Simulation summary

HfZrO4 (Pc), Y(Hf) defect, polar orthorhombic phase, Hf and Zr in alternate (001) planes, charge 0, spin 1/2, about C1 symmetry, nucleus: Zr with 7 O at 2.03 to 2.29 Å, 2.29 Å from the atom with the most spin by HSE (remark: a lower, rearranged state exists; the defect's images may have set the spin's place; the isotropic part is numerically unsure by about 3 MHz; the isotropic part lacks core polarization) => ⁹¹Zr principal hyperfine coupling constant of smallest magnitude 3.55 MHz, ⁹¹Zr principal hyperfine coupling constant of intermediate magnitude 5.08 MHz, ⁹¹Zr hyperfine interaction tensor eigenvalue of greatest magnitude 5.50 MHz
single Ta atom on suspended pristine single-layer 1H-WSe2, 2% biaxial tension applied by r2SCAN+rVV10 (remark: not checked against measurements; the top is a crossing of two electronic states; a trap on the path costs more to leave; assumes that the spin changes freely) => through-plane migration barrier across the sheet from the landing site 0.31 eV
amorphous indium gallium zinc oxide with an atomic ratio of In:Ga:Zn = 2:1:3, Zn atom (neighbours O at 1.99, 2.01 and 2.06 Å; H at 1.56 Å; nearest metal Zn at 3.03 Å; 1.56 Å from the defect) at an O vacancy holding two H (charge 0; as two H on metals; the missing O was bonded to 3 In and 1 Zn; nearest metals In at 2.0 Å, In at 2.1 Å, Zn at 2.5 Å, In at 2.6 Å and Zn at 3.2 Å) by r²SCAN (remark: not checked against measurements; a learned potential made the glass; with the core hole its sign may differ) => Zn 1s binding energy shift without final-state effects, relative to the Zn average in the defect-free film 0.23 eV, change in the atom's initial-state Zn 1s binding energy on introducing the defect -0.76 eV
HCO adsorbed on Rh(100) by optB88-vdW//rev-vdW-DF2 (remark: the same calculation in rev-vdW-DF2 missed its lab check) => ΔE_form with CH4, H2O and H2 gases as the energy reference 0.74 eV
α-Al2O3, Ca(Al)–V(O) complex, charge 0, spin 1/2, about C1 symmetry, nucleus: O with 4 Al at 1.85 to 1.98 Å, 1.96 Å from the atom with the most spin by DD-PBE0 on HSE06 geometries => a_iso(¹⁷O) -49.1 MHz, anisotropic ¹⁷O hyperfine coupling constant b (A∥ = a + 2b) -7.04 MHz, CQ(¹⁷O) 2.63 MHz, spin-up minus spin-down electron count in the atom's Voronoi cell 0.048 electrons
Ga vacancy (V_Ga) near the heterojunction of pseudomorphic Al0.5Ga0.5N with GaN(0001), 4.1 Å into Al0.5Ga0.5N from interface 1, Ga-face (0001) GaN against Al0.5Ga0.5N, site bonded to 4 N by HSE (remark: one site in one model; this method missed its lab check) => ε(-1/-2) − E_VBM, Al0.5Ga0.5N 2.05 eV, conduction band minimum of Al0.5Ga0.5N minus the (-1/-2) charge transition level 2.09 eV, ε(-2/-3) − E_VBM, GaN 2.13 eV, conduction band minimum of GaN minus the (-2/-3) charge transition level 1.08 eV, ε(-2/-3) − E_VBM, Al0.5Ga0.5N 2.40 eV, conduction band minimum of Al0.5Ga0.5N minus the (-2/-3) charge transition level 1.74 eV
α-quartz SiO2(10-10) with a vicinal silanol density of 7.6 nm⁻², etch step (*O)2SiF2 + HF(g) + HF(g) → (*O)SiF3 + *OH + HF(g) (HF breaking the Si-O back bond, with a second HF as the proton's relay; once the site has reacted with 1 HF), simulation box with 1.31 nm² in-plane area by r2SCAN+rVV10 (remark: this method missed its lab check on barriers; a higher saddle may lie on the way) => activation barrier relative to the adsorbed reactants 1.61 eV, energy of the transition state with respect to the infinitely separated reactants 0.30 eV, reverse activation energy relative to the adsorbed products 0.69 eV
reaction Cu(P(CH3)3)(Cp)* + H* → Cu(P(CH3)3)* + CpH* on Cu(111) by harmonic transition-state theory on rev-vdW-DF2 (remark: this method missed its lab check on barriers; only an estimate, as no saddle converged) => log10 of the forward rate constant in s⁻¹ at 200 °C, per site at unit coverages 6.2, log10 of the forward rate constant in s⁻¹ at 300 °C, per site at unit coverages 7.5, log10 of the forward rate constant in s⁻¹ at 400 °C, per site at unit coverages 8.4, log10 kb (s⁻¹ per site, unit coverages) at 300 °C 9.9
ZrO2:Sc (Pca2₁, 12.5% cation-site substitution, 3.12% of O sites vacant for charge balance), in-plane cell vectors of the polar phase's (001) plane scaled by -2% biaxial strain, own orientation of lowest energy, one special quasi-random Zr28Sc4O62 cell by GGA-PBEsol (remark: not checked against measurements; the polar phase is strongly distorted) => energy relative to the polar orthorhombic Pca2_1 film -22.7 meV per formula unit
polar orthorhombic (Pca21) ZrO2 with Sr on 6.25% of the cation sites and Ta on 12.5% of the cation sites, all stresses relaxed to zero, one SQS model Zr26Ta4Sr2O64, homogeneous (not domain-wall) switching with polar and spacer layers swapped by DFT-LDA (remark: not checked against measurements) => ΔE(reversed − initial), same dopant site occupancy 4.9 meV per formula unit, half the switched polarization along c 51.6 μC/cm2
TaIr (Pmma) by r²SCAN (remark: not checked against measurements; the lattice has imaginary phonons at 295 K in one or more functionals) => fraction of the Fermi surface area on open sheets 88 %, relative Fermi surface area of closed hole-like pockets 8 %, relative Fermi surface area of closed electron-like pockets 4 %
HfO2 (Pca21), Sr on Hf's site next to interstitial H, charge 0, spin 1/2, about C1 symmetry, nucleus: Hf with 7 O at 2.02 to 2.24 Å, 3.1 Å from the atom with the most spin by DD-PBE0 on HSE06 geometries (remark: this charge is never the stable one; the electron may be partly the host's own) => spin-up minus spin-down electron count in the atom's Voronoi cell -0.005 electrons
bare Si(100), with buckled dimers (p(2×2)), reaction SiH2Cl2 → SiH2Cl* + Cl* (dissociative adsorption), 1.18 nm² cell by r2SCAN+rVV10 (remark: its k-points omit Γ, so the gap may be too wide) => slab HOMO energy vs. vacuum before reaction -5.35 eV, pre-reaction slab LUMO (vs. vacuum) -4.90 eV
CH3NCHCCH2 on the (101) face of Al/Cu-terminated θ-CuAl2 by rev-vdW-DF2 => closest C(ads)–Al(surf) contact 2.02 Å, closest C(ads)–Cu(surf) contact 2.02 Å, closest N(ads)–Al(surf) contact 1.90 Å, maximum C-C bond length within the adsorbate 1.52 Å, maximum C-N bond length within the adsorbate 1.46 Å
H2O adsorbed on Ru(10-15) precovered with 1.8 (EtCp) per nm², 1.69 nm² cell by optB88-vdW//rev-vdW-DF2 (remark: the same calculation in rev-vdW-DF2 missed its lab check on clean surfaces) => adsorption energy, with more negative values meaning stronger binding -0.74 eV
sinoite (Si2N2O), F(O)–P(Si) complex, charge -1, spin 1/2, about C1 symmetry, nucleus: Si with 1 O at 1.63 Å and 3 N at 1.71 to 1.75 Å, 3.09 Å from the atom with the most spin by r2SCAN on HSE06 geometries (remark: this charge is never the stable one; the isotropic part lacks core polarization) => A_iso(²⁹Si) -92.3 MHz, anisotropic HF interaction constant b for ²⁹Si (defined by A∥ = a + 2b) -3.92 MHz